Simulation summary

At the r2SCAN+rVV10 level, a free-standing (011) film of 8 cation layers cut from polar orthorhombic (Pca21) Hf0.5Zr0.5O2 (polar axis c, Hf and Zr in alternate planes, with 3 H2O taken up on each face and 1 × (H⁺ taken off on the positive face and H⁺ added on the negative face) per 37 Å² cell) (remark: not checked against measurements) shows a mean cation Bader charge in cation layer 7 (counted from the polarization's positive face) of 2.68 e and a mean cation Bader charge in cation layer 8 (counted from the polarization's positive face) of 2.66 e.
According to r2SCAN+rVV10, a substrate-free HfO₂ film 16 cation layers thick, cut parallel to the (011) plane of the monoclinic P21/c crystal (adsorbate-free) (remark: not checked against measurements) has a mean cation Bader charge in cation layer 7 (counted from the surface, mean of both faces) of 2.65 e and a mean cation Bader charge in cation layer 8 (counted from the surface, mean of both faces) of 2.65 e.
At the r2SCAN+rVV10 level, a free-standing (112) slab of tetragonal (P42/nmc) ZrO₂ with 8 cation layers (orientation given for a 3.6 × 3.6 × 5.2 Å bulk cell, 1×2 slab cell, adsorbate-free) (remark: not checked against measurements; it may have no barrier to the lower form; only metastable) shows a mean cation Bader charge in cation layer 7 (counted from the face with the higher vacuum level) of 2.66 e and a mean cation Bader charge in cation layer 8 (counted from the face with the higher vacuum level) of 2.60 e.